[r2SCAN on r2SCAN+rVV10 geometries] (101)-oriented α-cristobalite SiO₂ with a single-silanol surface concentration of 4.9 × 10¹⁴ cm⁻², adsorbed product of the step O-SiMe3* + [AlMe2(OiPr)]2 → O-Al2Me3(OiPr)2* + SiMe4 (earlier: SiMe3(NMe2) binds at O-H and loses NMe2 as HNMe2), 0.61 nm⁻² coverage (remark: the product may have lower forms): shift of the vacuum level by the adsorbate (relative to the adsorbate-free surface) = -0.39 eV
[r2SCAN] monoclinic ZrO₂, Hᵢ-Sc_{Zr} complex, charge 0, C1 symmetry, local vibrational mode: the 2nd highest of 3, a bend or wag of H across its bond to O: harmonic wavenumber = 938 cm-1, harmonic wavenumber (¹⁸O in place of ¹⁶O at an O 0.98 Å from the defect's H) = 936 cm-1
[r2SCAN] wurtzite-structure AlN containing 8.33 at.% zinc and 8.33 at.% silicon relative to total cations, (0001) layer biaxially strained by 0%, one Al₄₀Zn₄Si₄N₄₈ quasirandom cell, no configurational averaging (remark: not checked against measurements): static permittivity perpendicular to c (at fixed strain) = 8.16, static permittivity along c (at fixed strain) = 9.57
[B3LYP-D4/C-PCM with no outer waters] [B(C₂H₄NO₂)(OH)₃]− in water, tetrahedral, singlet, ligand bound by 1 amine N; ligand, in any protonation state: glycinate: bond length from B to the ligand's amine N = 1.688 Å, shortest bond length from B to hydroxide = 1.438 Å, longest bond length from B to hydroxide = 1.454 Å
[RPBE ΔSCF on r2SCAN+rVV10 geometries] bare RuAl(110), C atom (bonded to 3 H and Pt) of intact adsorbed Pt(MeCp)Me3, coverage 1.00 per nm² (remark: its lab check passed, but had no case like this; partly dissociated, with a bond stretched by over 18%; at best metastable, as a reacted form is lower): core-level C 1s binding energy (from the Fermi level, calibrated to one measured line) = 283.53 eV
[r2SCAN] Rh₂Si [Pnma, no. 62], Rhᵢ (remark: a host atom left its site as it relaxed; may depend on the cell's size; another form has nearly the same energy): relaxation volume (192-site supercell) = 22.4 Å³, distance from the defect atom to the nearest Si atom = 2.20 Å, Bader charge of the Rh defect atom = -0.74 e
[a collision-limit estimate on CCSD(T)//PBE0-D3(BJ)] gas-phase reaction Fe(CO)4 → Fe(CO)3 + CO (remark: not checked against measurements; a ground state's spin is unsure; a large T1 diagnostic): log10 of an upper bound on the high-pressure rate constant in s⁻¹ (200 °C) = 0.8, log10 of an upper bound on the high-pressure rate constant in s⁻¹ (300 °C) = 3.8, log10 of an upper bound on the high-pressure rate constant in s⁻¹ (400 °C) = 5.9
[LAK + Boltzmann transport] Al-terminated θ-CuAl2(110) with 8.0 F atoms per nm², deposited at random and annealed, mean of 2 samples, cut with its top layer 1.35 Å above the next (Al) layer, termination variant 1, 163 Å² surface cell (remark: the same calculation in r2SCAN missed its lab check on pure metals): diffuseness 1 - p of electron scattering (share of drift momentum lost, 0 if specular) = 0.707, added resistivity times thickness per surface of a thick film (averaged over current directions) = 9.50 μΩ cm nm, added resistivity times thickness per surface of a thick film (current along [001]) = 8.63 μΩ cm nm, added resistivity times thickness per surface of a thick film (current along [1-10]) = 10.37 μΩ cm nm